triclinic C9H11Br2NO2 [P-1, triclinic]
functional: r²SCAN+rVV10 shifted to the HSE06 gap
long-wavelength refractive index: 1.74
ε_inf: 3.03
index of refraction n for 589 nm light: 1.76
static electronic birefringence: 0.154
birefringence (λ = 589 nm): 0.170
νd: 43

trigonal AcCsMo2O8 [P-3m1, trigonal]
functional: r2SCAN
electron eff. mass (ab plane): 1.5 m_e
electron m* (∥ c): 6.8 m_e

Li3CuO2F2 [Cmmm]
functional: r²SCAN + spin-orbit coupling
spin splitting ΔEVB: 0.00 meV
VB spin-splitting coefficient α: 0.00 eV Å
conduction-electron spin splitting: 0.00 meV
spin-splitting parameter α of the conduction band: 0.00 eV Å

orthorhombic Ga7LaZn5 [Imm2, orthorhombic]
functional: r2SCAN
density of states at the Fermi level: 0.33 per eV per atom

cubic FeIrMnTa [F-43m, cubic], 193Ir Mössbauer parameters
functional: r2SCAN
Ir isomer shift δ (vs. Ir metal): 1.53 mm/s
Ir quadrupole splitting: 0.00 mm/s

orthorhombic RuS2 [Pnnm, orthorhombic]
functional: r2SCAN
bulk elastic modulus: 172 GPa

RbCuMnCl5 [C2/c]
functional: r²SCAN+U+rVV10
mean Bader charge on rubidium atoms: 0.87 e
mean Bader charge on copper atoms: 0.97 e
mean Bader charge on manganese atoms: 1.49 e
mean Bader charge on chlorine atoms: -0.67 e

triclinic Rb2S7Sb4 [P-1, triclinic]
functional: r²SCAN+rVV10
mean Bader charge on rubidium atoms: 0.83 e
mean Bader charge on antimony atoms: 1.22 e
mean Bader charge on sulfur atoms: -0.94 e

orthorhombic LaScTe3 [Pnma, orthorhombic]
functional: HSE06
calculated direct gap Eg^dir: 0.19 eV
bandgap calculated with spin–orbit coupling (SOC): 0.10 eV
calculated direct gap Eg,dir with spin-orbit coupling included: 0.12 eV

Fe3Ni7 [C2/m]
functional: r2SCAN
modulus of rigidity: 96.2 GPa
Young modulus: 250 GPa
ν: 0.30
calculated density: 8.78 g cm⁻³
hydrostatic bulk modulus: 206 GPa
elastic anisotropy index Aᵁ: 0.93

monoclinic BaO8P2Pu [C2/m, monoclinic]
functional: r2SCAN
NN P–O separation: 1.51 Å
NN Pu–O separation: 2.20 Å
NN Ba–O separation: 2.77 Å

Rh2AuSi [P4/mmm]
functional: r2SCAN
ΔEf: -0.5 eV/atom

tetragonal Ge2O8PaTb [I-4m2, tetragonal]
functional: r2SCAN
occupation n_4s per Ge atom: 0.6
centre of gravity of the occupied Ge 4s states with respect to the top of the valence band: -6.51 eV
occupation n_4p per Ge atom: 0.9
centre of gravity of the occupied Ge 4p states with respect to the top of the valence band: -3.57 eV
occupation n_2p per O atom: 4.9
centre of gravity of the occupied O 2p states with respect to the top of the valence band: -1.86 eV

NaBiNiO4 [Imma]
functional: r²SCAN+U
b-axis electron effective mass: 0.46 m_e
electron m* (∥ c): 0.53 m_e
electron effective mass along a: 0.65 m_e

orthorhombic LaRu [Pnma, orthorhombic], 99Ru Mössbauer parameters
functional: r2SCAN
Ru isomer shift δ (vs. Ru metal): 0.29 mm/s
quadrupole coupling eQV_zz at the Ru site: 0.34 mm/s
Vzz at the Ru nucleus: 4.44 ×10²¹ V/m²
(Vxx − Vyy)/Vzz at the Ru site: 0.19

monoclinic Cl8MgSn2Sr [P2/m, monoclinic]
functional: r²SCAN+rVV10
mean Bader charge on strontium atoms: 1.64 e
mean Bader charge on magnesium atoms: 1.75 e
mean Bader charge on tin atoms: 1.37 e
mean Bader charge on chlorine atoms: -0.77 e